First-principles data

ordered Mg2Si0.5Ge0.5O4 (space group F-43m) was studied in revTPSS, where its electron band mass equals 0.34 m0.

ordered Ga0.6Al0.4As0.2P0.6Sb0.2 (space group C2) was studied in DFT (PBEsol), where its electron band mass equals 0.16 m0.

Within r2SCAN meta-GGA, Yb6O6Se2S (space group P-31m) is found to have an electron band mass of 0.53 m0.

Within r2SCAN meta-GGA, IrSbP (space group P21/c) is found to have an electron band mass of 1.42 m0.